DFT results

| Formula | Space group | Case | Theory | Lowest optical phonon at the zone centre (negative if imaginary) [cm⁻¹] |
|---|---|---|---|---|
| Zn2Mn2HgSTe4 | P1, no. 1 | - | SevenNet-0 (machine-learned potential) | 27.13 |
| Ni4PdPtMn2 | Pmm2, no. 25 | - | MACE-MPA-0 (machine-learned potential) | 103.1 |
| Cd5ZnS2Te4 | P3m1, no. 156 | - | PET-OMat-S (machine-learned potential) | 18.60 |
| ZnSiPBi | Cc, no. 9 | - | r2SCAN meta-GGA | 57.48 |
| Ta6CrMo5 | Immm | - | DFT (PBEsol) | 114.2 |
| SnNi5As2 | Immm, no. 71 | - | DFT (PBEsol) | 77.06 |
| Li4FeP2 | Immm | - | DFT-LDA | 117.8 |
| Pb3AuRh4 | P4/mmm, no. 123 | - | PET-OMat-S (machine-learned potential) | 67.81 |
| ZrSn3O | Pm-3m, no. 221 | - | MACE-MPA-0 (machine-learned potential) | 78.12 |
| MnFe3PdNi3 | Imm2 | - | MACE-MPA-0 (machine-learned potential) | 119.4 |
| AlCo3Fe2 | P-3m1, no. 164 | - | MACE-MPA-0 (machine-learned potential) | 108.7 |
| B4NPAs2 | P-4m2, no. 115 | - | GFN1-xTB (tight binding) | -112.9 |
| VSi4 | Im-3m | - | MACE-MPA-0 (machine-learned potential) | -58.45 |
| ordered BeSnP1.5Sb0.5 | C2, no. 5 | - | PET-OMAD-S (machine-learned potential) | 81.45 |
| In3GaN2As2 | Cm | - | SevenNet-l3i5 (machine-learned potential) | 46.71 |
| CsPH | C2/m, no. 12 | - | DFT (PBEsol) | 50.71 |
| CSi7 | P-4m2, no. 115 | - | r2SCAN meta-GGA | 126.1 |
| Sn3Pd2Hf3 | P-62m, no. 189 | - | PET-MAD-S 1.6 (machine-learned potential) | 66.73 |
| Ba2ZrPbO6 | P4/mmm | - | DFT (PBEsol) | 68.47 |
| SnSi5 | P2/c | - | DFT (PBEsol) | 77.14 |
| C4H12Br4CuN2 | C2/c, no. 15 | under an applied pressure of 6 GPa | HSE06+D3 | 40.85 |
| RhRuTi4 | P4/mmm, no. 123 | - | SevenNet-0 (machine-learned potential) | 58.50 |
| C10H16N2O3Se4 | C2/c, no. 15 | - | HSE06+D3(BJ) | 13.78 |
| NiHfSi2 | Cmcm, no. 63 | - | DFT (PBEsol) | 93.56 |